First-principles data

Within SCAN, beryllium selenide (space group P42/mnm) (ε_[001] = -1%, uniaxial) is found to have an energy relative to the unstrained structure of 0.849 meV atom⁻¹ and a σ_uniaxial (tensile > 0) of -1.508 GPa.